First-principles data

crystal & system & method & remark & result \\
\hline
cubic BN (F-43m) doped with S on 6.25% of the N sites (5.3×10²¹ cm⁻³) & without spin-orbit coupling, periodic arrangement of neutral dopant atoms, undoped bulk r2SCAN cell dimensions & HSE06 on r2SCAN geometries & this method missed its lab check & calculated dopant-induced band-gap change ΔE_g between host-derived band edges -0.605 eV \\
substitutionally V-doped HfS2 (P-3m1, 4.17% of Hf sites, 6.2×10²⁰ cm⁻³) & layered bulk, neutral dopants in a periodic supercell, undoped r2SCAN+rVV10 lattice parameters, without SOC & TASK on r2SCAN+rVV10 geometries & not checked against measurements & calculated dopant-induced band-gap change ΔE_g between host-derived band edges -0.021 eV \\
Zr_Sn-doped Zn2SnO4 (P4122) at 12.5% site fraction, 1.5×10²¹ Zr/cm³ & without spin-orbit coupling, periodic arrangement of neutral dopant atoms, undoped bulk r2SCAN cell dimensions & TASK on r2SCAN geometries & the same calculation in HSE06 missed its lab check & calculated dopant-induced band-gap change ΔE_g between host-derived band edges 0.189 eV \\
rutile GeO2 (P42/mnm) doped with Zr on 6.25% of the Ge sites (2.2×10²¹ cm⁻³) & without spin-orbit coupling, periodic arrangement of neutral dopant atoms, undoped bulk r2SCAN cell dimensions & HSE06 on r2SCAN geometries & this method missed its lab check & calculated dopant-induced band-gap change ΔE_g between host-derived band edges 0.334 eV \\
BP:C (F-43m, [C] = 2.7×10²¹ cm⁻³, 6.25% of the P sublattice) & without spin-orbit coupling, periodic arrangement of neutral dopant atoms, undoped bulk r2SCAN cell dimensions & TASK on r2SCAN geometries & the same calculation in HSE06 missed its lab check & calculated dopant-induced band-gap change ΔE_g between host-derived band edges 0.015 eV \\
AlAs (F-43m) with Ge replacing 3.12% of the Al atoms (6.8×10²⁰ cm⁻³) & without spin-orbit coupling, periodic arrangement of neutral dopant atoms, undoped bulk r2SCAN cell dimensions & HSE06 on r2SCAN geometries & not checked against measurements; other states lie between the host-like edges & calculated dopant-induced band-gap change ΔE_g between host-derived band edges -0.007 eV; calculated bandgap from the top of the filled bands to the bottom of the empty bands in the doped cell, on the sampled k-mesh 0.056 eV \\
heavily tin-doped InAlP2 (P-4m2) with 12.5% indium-site substitution (1.4×10²¹ cm⁻³) & ordered alloy, periodically repeated neutral dopants, lattice constants fixed at the undoped r2SCAN values, no SOC & HSE06 on r2SCAN geometries & this method missed its lab check & calculated dopant-induced band-gap change ΔE_g between host-derived band edges -0.055 eV \\
Zn2SnO4 (P4122) doped with Ga on 3.12% of the Zn sites (7.7×10²⁰ cm⁻³) & charge-neutral periodic doping, site bonded to 6 oxygen atoms, cell fixed to the undoped r2SCAN lattice, dopant site symmetry 2, no spin-orbit interaction & r2SCAN & the same calculation in HSE06 missed its lab check; another form is close in energy, and other methods may prefer it & calculated dopant-induced band-gap change ΔE_g between host-derived band edges -0.050 eV \\